Simulation summary

| Formula | Case | Method | Remark | ω_harm of the guest (7th highest mode, fixed host) [cm⁻¹] | ω_harm of the guest (8th highest mode, fixed host) [cm⁻¹] | ω_harm of the guest (9th highest mode, fixed host) [cm⁻¹] |
|---|---|---|---|---|---|---|
| amorphous SiO2 | one H2O molecule, at one cell's lowest site, centred 2.94 Å from the nearest atom of the undisturbed glass, closest contact H to O 2.23 Å, at rest | r2SCAN+rVV10 | a learned potential made the glass | 140 | 100 | 60 |